DFT results

r²SCAN predicts that Pd₈Zr (I4/mmm, tetragonal) has a density of states within about 0.2 eV of the Fermi level of 0.865 states/eV per atom, a shear modulus (Hill average) of 58.48 GPa, a Young's modulus (Hill average) of 158.4 GPa, an elastic constant C11 of 285.5 GPa, an elastic constant C12 of 102.9 GPa and an elastic constant C13 of 159.0 GPa.